First-principles data

According to r2SCAN+rVV10, Ga$_{4}$Se$_{3}$S [No. 186] has a net magnetization of 0.00 μB/atom.
According to DFT (r2SCAN), Zr$_{4}$FePt [No. 97] has a net magnetization of 0.37 μB/atom.
At the r2SCAN+rVV10 level, SrSn3S4 [P4/mmm] shows a net magnetization of 0.00 μB/atom.
At the DFT (r2SCAN) level, BaRhBi2 [Cmcm] shows a net magnetization of 0.00 μB/atom.
According to DFT (r2SCAN), MgHf$_{3}$Co$_{8}$ [No. 156] has a net magnetization of 0.84 μB/atom.
At the r2SCAN+rVV10 level, Pr4Bi3 [I-43d] (remark: 4f moments left out) shows a net magnetization of 0.34 μB/atom.
According to HSE06+D3, SnGeO$_{3}$ [No. 148] has a net magnetization of 0.00 μB/atom.
At the DFT (r2SCAN) level, AgSe$_{2}$ [No. 58] shows a net magnetization of 0.00 μB/atom.